Computed values

rVV10 predicts that V2S3Te [P3m1] has a bulk modulus of 37 GPa.
PBEsol gives TiTa₂N (titanium tantalum nitride) [P4/nmm] a bulk modulus of 222 GPa.
PBEsol gives intermetallic Mo₂RuNi [I4/mmm] a bulk modulus of 286 GPa.
PET-OMat-S (machine-learned potential) predicts that PrInSe₂ (praseodymium indium selenide) [Amm2] has a bulk modulus of 55 GPa.
PBEsol predicts that ordered Ba₀.₅Sr₀.₅NiO₃ [Fm-3m] (remark: doubtful) has a bulk modulus of 156 GPa.
SevenNet-l3i5 (machine-learned potential) predicts that intermetallic Ta₅V [Cmmm] has a bulk modulus of 197 GPa.
PBEsol predicts that WNb3Si3Ge [Pm] has a bulk modulus of 183 GPa.
MACE-MPA-0 (machine-learned potential) predicts that Sc₂TiGeC [P4/mmm] has a bulk modulus of 103 GPa.
PET-OMAD-S (machine-learned potential) predicts that ordered ZnSnSb₁.₅P₀.₅ [C2] has a bulk modulus of 50 GPa.
r2SCAN predicts that intermetallic Nb₆RuIr [Pm-3] has a bulk modulus of 229 GPa.
PBEsol predicts that intermetallic CuIrNi₂Al₄ [Pmm2] has a bulk modulus of 179 GPa.
PBEsol predicts that Sn₄RuP₄ (tin ruthenium phosphide) [P1] has a bulk modulus of 91 GPa.
PET-OMat-S (machine-learned potential) predicts that Ti₂N (titanium nitride) [P-31m] has a bulk modulus of 189 GPa.
PBEsol predicts that intermetallic MgVPd₂ [P4/mmm] has a bulk modulus of 148 GPa.
PBEsol gives SrEuPt₂Ge₆ (strontium europium platinum germanide) [Amm2] a bulk modulus of 94 GPa.
PET-OMAD-S (machine-learned potential) gives Ca₂SnTe₃ (calcium tin telluride) [Immm] a bulk modulus of 39 GPa.
MACE-MPA-0 (machine-learned potential) gives intermetallic NiAg₈ [I4/mmm] a bulk modulus of 88 GPa.
SevenNet-l3i5 (machine-learned potential) predicts that intermetallic CdAu₂Sn [Pm] (remark: doubtful: it relaxed to a cell whose proportions differ from the given one's by over 8%) has a bulk modulus of 58 GPa.
PBEsol gives PbMgSeTe [R3m] a bulk modulus of 52 GPa.
PET-OMat-S (machine-learned potential) gives CsRb₂MgI₅ (cesium rubidium magnesium iodide) [Immm] a bulk modulus of 11 GPa.
PBEsol predicts that ordered In₀.₅Ga₀.₅S₀.₅Te₀.₂₅Se₀.₂₅ [Pm] has a bulk modulus of 29 GPa.
PBEsol gives Sc2SbAsSe6 [Pm] a bulk modulus of 35 GPa.
HSE06 predicts that MgScNO [Pmma] has a bulk modulus of 149 GPa.
LDA predicts that Sr₂CdSe₂F₂ [P-4m2] has a bulk modulus of 62 GPa.